DFT results

When Ga2AlP3 (gallium aluminum phosphide) (P3m1, No. 156) is calculated with optB88-vdW, the volume is 21.3 Å³/atom. We ran GGA-PBE on ZrSi2O6 (C222, No. 21) and found that its mean electron mass is 0.64 m_e. When B4 MgO (under biaxial strain of +0.75% in the (0001) plane) is calculated with rigid-ion Morse (force field), the energy relative to the unstrained cell is 0.306 meV/atom and the mean in-plane stress, positive in tension is 0.458 GPa. When In2GaAs3 (indium gallium arsenide) (Cm, No. 8) (Cm-type ordering) is calculated with PBEsol+D3(BJ), the volume is 25.9 Å³/atom.